First-principles data

Within r²SCAN+D3(BJ)+SOC, the (11-20) surface of francium scandium selenide FrScSe2 [P63/mmc] (10.0 Å film) (remark: doubtful: it includes the strain energy of another functional's geometry) is found to have a surface energy of 0.51 J/m².
The (010) surface of strontium palladium oxide Sr2PdO4 [Pbam] (9.8 Å film) was studied in DFT-r2SCAN, where its surface energy equals 1.60 J/m².
The (001) surface of K2Ag2GeS4 [Fddd] (20.7 Å film) was studied in r²SCAN+D3(BJ)+SOC (remark: doubtful: it includes the strain energy of another functional's geometry), where its surface energy equals 0.34 J/m².
The (100) surface of ruthenium niobium oxide RuNbO4 [P-421m] (9.6 Å film) was studied in MACE-MPA-0 (machine-learned potential), where its surface energy equals 0.99 J/m².
Within HISS, the (010) surface of Sc2RuGeSi [C2/m] (4.0 Å film) (remark: doubtful: it includes the strain energy of another functional's geometry) is found to have a surface energy of 2.15 J/m².
The (100) surface of ordered Hg0.4Zn0.6Se [Imm2] (4.1 Å film) was studied in r²SCAN+SOC (remark: doubtful: it includes the strain energy of another functional's geometry), where its surface energy equals 0.25 J/m².
The (110) surface of Pt-Au compound Pt3Au [Pmmm] (6.9 Å film) was studied in DFT-r2SCAN, where its surface energy equals 1.47 J/m².
The (100) surface of Sr2Zn3As2O2 [I4/mmm] (8.1 Å film) was studied in DFT-HSE06, where its surface energy equals 0.88 J/m².